Calculations on a surface Hf atom (bonded to 6 O, and to Cl of the adsorbate; 3.1 Å below the adsorbate-free surface's top heavy atom) beside intact adsorbed InCl3 on amorphous HfO2 with a surface OH density of 6.7 nm⁻² (coverage 0.84 per nm²) with r²SCAN ΔSCF on r²SCAN+rVV10 geometries (remark: its lab check passed, but had no case like this; one small patch, and a learned potential made the glass; its calibration, in a metal, may not carry over; less sure for a transition metal in a compound) yield a Hf 4f7/2 binding energy (referenced to the vacuum level of the adsorbate-free surface, calibrated to one measured line) of 21.18 eV.